crystal & system & theory & remark & nuclear quadrupole coupling constant C_Q of ²H [MHz] & asymmetry η$_Q$ of the quadrupole coupling tensor \\
\hline
a-InGaZnO$_4$ (low density, 4.75 g/cc) & H atom (of a hydroxyl; nearest O at 0.971 and 2.50 Å; its O has Zn at 2.00 Å (which has 4 O), In at 2.33 Å (5 O), In at 2.48 Å (4 O)) at interstitial H (charge -1; as a hydroxyl; nearest metals Zn at 2.5 Å, In at 2.8 Å, Ga at 2.9 Å, In at 2.9 Å and Ga at 3.5 Å) & LAK on r2SCAN geometries & such values missed their lab check, which had only other elements; a learned potential made the glass; it may ionize in a larger cell; metals trap two of the electrons, and in HSE06 such forms are almost never as stable as charge +1; includes a lasting rearrangement of the glass & 0.291 & 0.03 \\